Computed values

a vacant N site near the interface of Si3N4 on both polar faces of Al0.25Ga0.75N (a-Si3N4/Al0.25Ga0.75N(000-1) N-face, interface 2, 3.7 Å into the a-Si3N4, site bonded to 3 Si) was studied in TASK (remark: one site in one model; a metastable level in HSE06; includes a wider rearrangement of the stack; the carrier is trapped on other atoms nearby; not converged with the cell's size; the same calculation in HSE06 missed its lab check), where its Fermi level position above the Al0.25Ga0.75N VBM where the stable charge state changes between +1 and 0 equals 1.57 eV.
Within HSE06 hybrid DFT, an H interstitial defect near the Al2O3–Al0.25Ga0.75N(0001) interface (4.6 Å into the Al0.25Ga0.75N from interface 1, the Ga face, (0001), of Al0.25Ga0.75N against Al2O3, bonded to 1 N at charge +1, bonded to 1 Al + 2 Ga at charge -1) (remark: one site in one model; one charge is only metastable; the H stays a proton, with its electrons on the stack's own atoms; this method missed its lab check) is found to have a Fermi level position above the Al0.25Ga0.75N VBM where the stable charge state changes between +1 and 0 of 3.78 eV, a (+1/0) charge transition level below the CBM of Al0.25Ga0.75N of -0.07 eV, a (+1/0) charge transition level above the VBM of amorphous Al2O3 of 3.99 eV and a conduction band minimum of amorphous Al2O3 minus the (+1/0) charge transition level of 1.45 eV.